DFT results

[Boltzmann equation in r2SCAN] wurtzite-derived Mg2SbN3 (space group Cmc21, orthorhombic), temperature: 300: r2SCAN direction-averaged lattice thermal conductivity κ_L at 300 K = 41.1 W m⁻¹ K⁻¹, smallest eigenvalue of the κ_L tensor at 300 K (r2SCAN-BTE) = 36.67 W m⁻¹ K⁻¹, ratio of largest to smallest principal lattice thermal conductivity at 300 K from the phonon Boltzmann equation at the r²SCAN level = 1.29, r2SCAN Boltzmann-equation mean phonon linewidth relative to frequency at 300 K = 0.48 %, wave-like tunneling fraction of the lattice thermal conductivity at 300 K from the Boltzmann transport equation with r2SCAN = 0.37 %
[Boltzmann equation in r2SCAN] CeThON2 (space group P3m1), temperature: 300: r2SCAN direction-averaged lattice thermal conductivity κ_L at 300 K = 4.9 W m⁻¹ K⁻¹, smallest eigenvalue of the κ_L tensor at 300 K (r2SCAN-BTE) = 4.21 W m⁻¹ K⁻¹, ratio of largest to smallest principal lattice thermal conductivity at 300 K from the phonon Boltzmann equation at the r²SCAN level = 1.23, r2SCAN Boltzmann-equation mean phonon linewidth relative to frequency at 300 K = 3.42 %, wave-like tunneling fraction of the lattice thermal conductivity at 300 K from the Boltzmann transport equation with r2SCAN = 5.78 %
[Boltzmann equation in r2SCAN] Mg4SnAs2Se3 (space group I-4m2, tetragonal), temperature: 300: r2SCAN direction-averaged lattice thermal conductivity κ_L at 300 K = 13.7 W m⁻¹ K⁻¹, smallest eigenvalue of the κ_L tensor at 300 K (r2SCAN-BTE) = 8.67 W m⁻¹ K⁻¹, ratio of largest to smallest principal lattice thermal conductivity at 300 K from the phonon Boltzmann equation at the r²SCAN level = 1.87, r2SCAN Boltzmann-equation mean phonon linewidth relative to frequency at 300 K = 0.69 %, wave-like tunneling fraction of the lattice thermal conductivity at 300 K from the Boltzmann transport equation with r2SCAN = 0.74 %
[Boltzmann equation in r2SCAN] LiBO2 (space group Pna21, orthorhombic), temperature: 300: r2SCAN direction-averaged lattice thermal conductivity κ_L at 300 K = 36.5 W m⁻¹ K⁻¹, smallest eigenvalue of the κ_L tensor at 300 K (r2SCAN-BTE) = 32.63 W m⁻¹ K⁻¹, ratio of largest to smallest principal lattice thermal conductivity at 300 K from the phonon Boltzmann equation at the r²SCAN level = 1.19, r2SCAN Boltzmann-equation mean phonon linewidth relative to frequency at 300 K = 0.60 %, wave-like tunneling fraction of the lattice thermal conductivity at 300 K from the Boltzmann transport equation with r2SCAN = 1.00 %
[Boltzmann equation in r2SCAN] CeCmO4 (space group I41/amd, tetragonal), temperature: 300 (remark: without scattering by spins): r2SCAN direction-averaged lattice thermal conductivity κ_L at 300 K = 10.2 W m⁻¹ K⁻¹, smallest eigenvalue of the κ_L tensor at 300 K (r2SCAN-BTE) = 10.03 W m⁻¹ K⁻¹, ratio of largest to smallest principal lattice thermal conductivity at 300 K from the phonon Boltzmann equation at the r²SCAN level = 1.05
[Boltzmann equation in r2SCAN] wurtzite AlAs (space group P63mc), temperature: 300: r2SCAN direction-averaged lattice thermal conductivity κ_L at 300 K = 85.5 W m⁻¹ K⁻¹, smallest eigenvalue of the κ_L tensor at 300 K (r2SCAN-BTE) = 84.50 W m⁻¹ K⁻¹, ratio of largest to smallest principal lattice thermal conductivity at 300 K from the phonon Boltzmann equation at the r²SCAN level = 1.02, r2SCAN Boltzmann-equation mean phonon linewidth relative to frequency at 300 K = 0.29 %, wave-like tunneling fraction of the lattice thermal conductivity at 300 K from the Boltzmann transport equation with r2SCAN = 0.03 % [lab value: AlAs (sphalerite, F-43m): thermal conductivity 84 W/(m K) (300 K)]
[Boltzmann equation in r2SCAN] ThRu4Sb12 (space group Im-3, cubic), temperature: 300: r2SCAN direction-averaged lattice thermal conductivity κ_L at 300 K = 1.07 W m⁻¹ K⁻¹, smallest eigenvalue of the κ_L tensor at 300 K (r2SCAN-BTE) = 1.07 W m⁻¹ K⁻¹, ratio of largest to smallest principal lattice thermal conductivity at 300 K from the phonon Boltzmann equation at the r²SCAN level = 1.00, r2SCAN Boltzmann-equation mean phonon linewidth relative to frequency at 300 K = 2.20 %, wave-like tunneling fraction of the lattice thermal conductivity at 300 K from the Boltzmann transport equation with r2SCAN = 18.00 %
[Boltzmann equation in r2SCAN] ZrRhAs (space group F-43m, cubic), temperature: 300: r2SCAN direction-averaged lattice thermal conductivity κ_L at 300 K = 23.2 W m⁻¹ K⁻¹, smallest eigenvalue of the κ_L tensor at 300 K (r2SCAN-BTE) = 23.17 W m⁻¹ K⁻¹, ratio of largest to smallest principal lattice thermal conductivity at 300 K from the phonon Boltzmann equation at the r²SCAN level = 1.00, r2SCAN Boltzmann-equation mean phonon linewidth relative to frequency at 300 K = 0.31 %, wave-like tunneling fraction of the lattice thermal conductivity at 300 K from the Boltzmann transport equation with r2SCAN = 0.37 %
[Boltzmann equation in r2SCAN] ZnGa2GeAs4 (space group I-42m, tetragonal), temperature: 300: r2SCAN direction-averaged lattice thermal conductivity κ_L at 300 K = 25.1 W m⁻¹ K⁻¹, smallest eigenvalue of the κ_L tensor at 300 K (r2SCAN-BTE) = 25.01 W m⁻¹ K⁻¹, ratio of largest to smallest principal lattice thermal conductivity at 300 K from the phonon Boltzmann equation at the r²SCAN level = 1.01, r2SCAN Boltzmann-equation mean phonon linewidth relative to frequency at 300 K = 0.58 %, wave-like tunneling fraction of the lattice thermal conductivity at 300 K from the Boltzmann transport equation with r2SCAN = 0.91 %
[Boltzmann equation in r2SCAN] MgBeSi2As4 (space group I-42m, tetragonal), temperature: 300: r2SCAN direction-averaged lattice thermal conductivity κ_L at 300 K = 39.3 W m⁻¹ K⁻¹, smallest eigenvalue of the κ_L tensor at 300 K (r2SCAN-BTE) = 31.74 W m⁻¹ K⁻¹, ratio of largest to smallest principal lattice thermal conductivity at 300 K from the phonon Boltzmann equation at the r²SCAN level = 1.36, r2SCAN Boltzmann-equation mean phonon linewidth relative to frequency at 300 K = 0.40 %, wave-like tunneling fraction of the lattice thermal conductivity at 300 K from the Boltzmann transport equation with r2SCAN = 0.25 %
[Boltzmann equation in r2SCAN] Mg5Al6O14 (space group C2/m, monoclinic), temperature: 300: r2SCAN direction-averaged lattice thermal conductivity κ_L at 300 K = 17.6 W m⁻¹ K⁻¹, smallest eigenvalue of the κ_L tensor at 300 K (r2SCAN-BTE) = 11.48 W m⁻¹ K⁻¹, ratio of largest to smallest principal lattice thermal conductivity at 300 K from the phonon Boltzmann equation at the r²SCAN level = 2.31, r2SCAN Boltzmann-equation mean phonon linewidth relative to frequency at 300 K = 1.01 %, wave-like tunneling fraction of the lattice thermal conductivity at 300 K from the Boltzmann transport equation with r2SCAN = 5.46 %
[Boltzmann equation in r2SCAN] Ga2SiS (space group I-42d, tetragonal), temperature: 300: r2SCAN direction-averaged lattice thermal conductivity κ_L at 300 K = 13.1 W m⁻¹ K⁻¹, smallest eigenvalue of the κ_L tensor at 300 K (r2SCAN-BTE) = 12.69 W m⁻¹ K⁻¹, ratio of largest to smallest principal lattice thermal conductivity at 300 K from the phonon Boltzmann equation at the r²SCAN level = 1.09, r2SCAN Boltzmann-equation mean phonon linewidth relative to frequency at 300 K = 1.45 %, wave-like tunneling fraction of the lattice thermal conductivity at 300 K from the Boltzmann transport equation with r2SCAN = 1.35 %